DFT results

1. monoclinic BeZn₂CdTe₄ (Pm): DFT (r2SCAN) lowest optical phonon at the zone centre (negative if imaginary) 42.65 cm⁻¹
2. tetragonal BaO₂ (I4/mmm), under +1.5% shear between [001] and [110]: DFT (r2SCAN) lowest optical phonon at the zone centre (negative if imaginary) 169.3 cm⁻¹
3. monoclinic Na₂Ga₂OSe₃ (C2): MACE-MPA-0+D3(BJ) (machine-learned potential) lowest optical phonon at the zone centre (negative if imaginary) 66.15 cm⁻¹
4. trigonal LaSnSbS₆ (P312): DFT (r2SCAN) lowest optical phonon at the zone centre (negative if imaginary) 65.68 cm⁻¹
5. trigonal Sn₃SeS₅ (P3m1), (0001) plane strained biaxially by +1.5%, remaining dimensions unchanged: HSE06+D3(BJ) lowest optical phonon at the zone centre (negative if imaginary) 25.21 cm⁻¹
6. monoclinic PbSiGe₂ (C2/m), uniaxial strain ∥ [010]: +2%: DFT-PBEsol lowest optical phonon at the zone centre (negative if imaginary) 29.59 cm⁻¹
7. rhombohedral ordered TiGa₀.₅Al₁.₅ (R3̄m): DFT-PBEsol lowest optical phonon at the zone centre (negative if imaginary) 74.09 cm⁻¹
8. tetragonal Ni₂AuGa (P4/mmm), (001) plane strained biaxially by +2.4%, remaining dimensions unchanged: DFT-PBEsol lowest optical phonon at the zone centre (negative if imaginary) 88.76 cm⁻¹
9. tetragonal SrLa (P4/nmm): MACE-MPA-0 (machine-learned potential) lowest optical phonon at the zone centre (negative if imaginary) 47.85 cm⁻¹
10. tetragonal Cs₂PbH₄ (I4/mmm): PBEsol+SOC lowest optical phonon at the zone centre (negative if imaginary) -1145 cm⁻¹
11. hexagonal SrInSn (P6₃mc): DFT-PBEsol lowest optical phonon at the zone centre (negative if imaginary) 45.55 cm⁻¹
12. Nb2V3Ni (R-3m): DFT (r2SCAN) lowest optical phonon at the zone centre (negative if imaginary) 138.3 cm⁻¹
13. CsKCd2As2 (P4mm): DFT (r2SCAN) lowest optical phonon at the zone centre (negative if imaginary) 55.82 cm⁻¹, mean lattice thermal conductivity at 300 K 1.519 W/(m K), lattice thermal conductivity across the c axis at 300 K 1.996 W/(m K), lattice thermal conductivity along the c axis at 300 K 0.564 W/(m K), mean lattice thermal conductivity at 300 K with a single isotope of each element 1.522 W/(m K)
14. wolframite-type ScNbO4 (P2/c), -2% uniaxial strain along [001]: DFT-PBEsol lowest optical phonon at the zone centre (negative if imaginary) 137.1 cm⁻¹, mean electronic relative permittivity 5.460, long-wavelength refractive index (mean over directions) 2.337
15. tetragonal ordered HfZn₀.₅Cd₀.₅ (P4/mmm): PET-MAD-S 1.6 (machine-learned potential) (remark: doubtful: it relaxed to a cell whose proportions differ from the given one's by over 8%) lowest optical phonon at the zone centre (negative if imaginary) 84.52 cm⁻¹
16. L10 MnAl, -2.4% (110) biaxial strain: DFT-PBEsol lowest optical phonon at the zone centre (negative if imaginary) 289.6 cm⁻¹